crystal, space group, case, method, remark, result
sinoite (Si2N2O), -, -, DD-RSH-CAM, -, computed widest gap near the Fermi level 8.427 eV; computed gap between filled and empty levels 8.427 eV
rhombohedral SnB2TiO6, R-3, "Ta_Ti, substitution level 1/4", hybrid DFT (HSE06), "doubtful: the cells may differ in a second way, such as a distortion that only some of them made, so their differences needn't come from the stated change", computed widest gap near the Fermi level 2.523 eV
trigonal LiRuF6, P312, "Li_i⁰, 24-atom supercell", hybrid DFT (HSE06), "doubtful: the run may have ended in a false, metastable or unconverged electronic or spin state", computed widest gap near the Fermi level 1.571 eV; largest spin moment on one atom 2.090 μB
monoclinic PbCdI4, C2/m, "Al_Cd, substitution level 1/6", HSE06+D3(BJ), "doubtful: a missing or small moment may come from starting with too little spin, or none", computed widest gap near the Fermi level 1.770 eV; computed gap between filled and empty levels 0.000 eV